Computed values

According to DFT (PBEsol), the (110) surface plane of BaZnIn<sub>4</sub> (Cmcm) (13.5 Å thin film) has a theoretical band-gap energy of 0.00 eV.
At the DFT (r2SCAN) level, V2MoSi2 (P4/mbm) shows a theoretical band-gap energy of 0.00 eV.